DFT results

low-density non-crystalline InGaZnO$_{4}$ (mass density 5.24 g/cm³), Zn atom (bonded to 4 O at 1.90 to 2.14 Å), defect-free, melt-quenched sample 7 | HSE06 on r2SCAN geometries (remark: such values missed their lab check; a learned potential made the glass) | quadrupole coupling C_Q of ⁶⁷Zn: -23.5 MHz